First-principles data

We ran r²SCAN+rVV10 on a rearranged form of fluorinated α-Al2O3(1-102), with terminal F and bridging F, after replacing 2.5 O per nm² by 2 F each (periodic surface cell, 1.22 nm² in area) (remark: a rebuilt layer, which a real surface needn't reach; from a provisional projection) and found that its mean ICOHP of the intact back bonds to F before the modification (lifted surface Al bonded to 2 F of the added atoms) is -5.02 eV and its mean ICOHP of the intact back bonds to F after the modification (lifted surface Al bonded to 2 F of the added atoms) is -4.75 eV.